DFT-r2SCAN predicts that Mg<sub>2</sub>Au (space group Pnma) has an optical reflectivity R at 450 nm of 74 %, an optical reflectivity R at 550 nm of 79 %, an optical reflectivity R at 633 nm of 80 % and an optical reflectivity R at 650 nm of 81 %.
DFT-r2SCAN gives Y8Ni2S (space group C2/m) a Drude plasma energy ħΩ_p of 1.74 eV, a Fermi-surface rms average of v<sub>F</sub> of 2.06 ×10⁵ m/s, an interconnect figure of merit ρλ of 36.6 ×10⁻¹⁶ Ω m², a lowest free-carrier plasma energy of 1.13 eV, a largest intraband plasma frequency of 2.42 eV and a resistivity–mean free path product along the best axis of 20.5 ×10⁻¹⁶ Ω m².